InP(100) covered by GdSi by r²SCAN with HSE06 band edges (remark: this method failed a lab check: a barrier's change between two contacts on one III–V crystal; this method failed a lab check: a barrier's change between two nitrides or other such compounds on Si or Ge; 4f levels left out) -> electron barrier height -0.0408 eV, hole barrier height 1.38 eV
fcc Pt(111) grown on hexagonal Na3As(0001), fit 2 by r²SCAN+rVV10 (remark: this method failed a lab check: work of separation) -> work of interfacial separation 1.62 J/m²
cation-ordered rock-salt Li3NbO4(100) deposited on tetragonal ZrO2(001) by r²SCAN+rVV10 with HSE06 band edges -> band offset VBM(Li3NbO4) − VBM(ZrO2) 0.419 eV, band offset CBM(Li3NbO4) − CBM(ZrO2) 0.210 eV
fcc Pt(110) grown on orthorhombic YCuS2(001), fit 2 by r²SCAN+rVV10 (remark: this method failed a lab check: work of separation) -> work of interfacial separation 1.58 J/m²
Pmn21 Te2SO7(010) on P-3m1 CaCd2Sb2(10-11) by r²SCAN+rVV10 -> work of interfacial separation 0.306 J/m², minimum atom–atom distance between film and substrate 2.32 Å, interface dipole Δ 0.571 eV
cubic GaP(110) grown on rhombohedral RbHoO2(10-14) by r²SCAN+rVV10 -> work of interfacial separation 0.668 J/m², minimum atom–atom distance between film and substrate 1.93 Å, interface dipole Δ 3.18 eV
GaAs(110) covered by Sc3Si5 by DFT-r2SCAN -> interfacial energy 0.150 J/m²
half-Heusler VFeSb(110) grown on cubic ZrO2(110) by r²SCAN+rVV10 -> work of interfacial separation 1.75 J/m², minimum atom–atom distance between film and substrate 1.86 Å, interface dipole Δ 1.41 eV
Fm-3m ScS(100) on F-43m AlAs(100) by r²SCAN+rVV10 (remark: this method failed a lab check: work of separation) -> work of interfacial separation 0.935 J/m²
Fm-3m Rh2P(111) on C2/c GdNbO4(110), fit 3 by r²SCAN+rVV10 (remark: this method failed a lab check: work of separation) -> work of interfacial separation 1.07 J/m²
trigonal SrMg2Bi2(0001) deposited on trigonal SiO2(10-11), fit 3 by r²SCAN+rVV10 with HSE06 band edges -> band offset VBM(SrMg2Bi2) − VBM(SiO2) 5.31 eV, band offset CBM(SrMg2Bi2) − CBM(SiO2) -1.99 eV
rhombohedral Bi2Se3(0001) grown on orthorhombic ZrGeTe4(010) by r²SCAN+rVV10 -> work of interfacial separation 0.193 J/m², minimum atom–atom distance between film and substrate 3.36 Å, interface dipole Δ 0.190 eV
SrSnO3/Ba0.5Sr0.5ZrO3 on SrSnO3(001) by a dielectric-dependent hybrid+SOC (remark: this method failed a lab check: barrier for electrons) -> band offset CBM(Ba0.5Sr0.5ZrO3) − CBM(SrSnO3) 1.52 eV
Si(111) covered by TaSi2 by r²SCAN with HSE06 band edges -> electron barrier height 0.487 eV, hole barrier height 0.632 eV; vs experiment: TaSi2 on Si: Schottky barrier for electrons = 0.59 eV, Schottky barrier for holes = 0.52 eV (p-type)
CH on BiClTe by r²SCAN+rVV10 with HSE06 band edges (remark: this method failed a lab check: barrier for holes) -> band offset VBM(BiClTe) − VBM(CH) -0.554 eV
trigonal Ho2O2Se(01-11) deposited on trigonal SrMg2Sb2(10-11) by r²SCAN+rVV10 with HSE06 band edges (remark: 4f levels left out) -> band offset VBM(Ho2O2Se) − VBM(SrMg2Sb2) -1.32 eV, band offset CBM(Ho2O2Se) − CBM(SrMg2Sb2) 0.347 eV
Fm-3m Cu(100) on P-3m1 Hf2N2S(01-11) by r²SCAN+rVV10 -> minimum atom–atom distance between film and substrate 2.07 Å, interface dipole Δ 0.478 eV
antifluorite Be2C(111) deposited on SiC(111)B [F-43m] by r²SCAN+rVV10 with HSE06 band edges -> band offset VBM(Be2C) − VBM(SiC) 2.05 eV, band offset CBM(Be2C) − CBM(SiC) 1.74 eV
Fm-3m ScSb(100) on I4/mmm Sr2TiO4(001) by r²SCAN+rVV10 (remark: this method failed a lab check: work of separation) -> work of interfacial separation 0.811 J/m²
cubic LaAlO3(110) grown on tetragonal ZnGeP2(110) by r²SCAN+rVV10 -> work of interfacial separation 1.48 J/m², minimum atom–atom distance between film and substrate 1.89 Å, interface dipole Δ -1.79 eV
monoclinic YTaO4(010) grown on monoclinic YNbO4(010) by r²SCAN+rVV10 -> work of interfacial separation 2.09 J/m², minimum atom–atom distance between film and substrate 2.34 Å, interface dipole Δ 0.110 eV
orthorhombic Sr3P4(110) deposited on orthorhombic SrSnO3(010) by r²SCAN+rVV10 with HSE06 band edges -> band offset VBM(Sr3P4) − VBM(SrSnO3) 2.71 eV, band offset CBM(Sr3P4) − CBM(SrSnO3) 0.636 eV
ZnO/Mg0.125Zn0.875O on Mg0.125Zn0.875O(0001) by HSE06+SOC (remark: this method failed a lab check: barrier for holes) -> band offset VBM(ZnO) − VBM(Mg0.125Zn0.875O) 0.103 eV
vertical SbI3/MoTe2 heterostructure of monolayers by r²SCAN+rVV10 -> binding energy E_b 12.5 meV/Å^2, separation between the two sheets 3.84 Å, interface dipole Δ -0.00808 eV